Computed values

ordered ZnSe₀.₅Te₀.₅ (#156); AM05 (remark: without LO-TO splitting); highest zone-center phonon frequency: 231 cm⁻¹
HgZnCd₄Te₆ (#6), +0.75% [010] uniaxial strain; DFT-PBEsol; hole mass (harmonic mean over directions): 0.097 m_e; energy relative to the unstrained cell: 0.230 meV/atom; uniaxial stress, positive in tension: 0.295 GPa